DFT results

B interstitial diffusion within the plane of the Σ3 (112)[1-10] symmetric tilt GB in CsCl-type RhAl
functional: r2SCAN
remark: not checked against measurements
ΔE_seg (reference: same defect in bulk RhAl, negative = segregation favored): -2.22 eV